* Cu4Pt (space group I4/m), (0 0 1) facet, 3.7 Å film: SOGGA vacuum work function 4.97 eV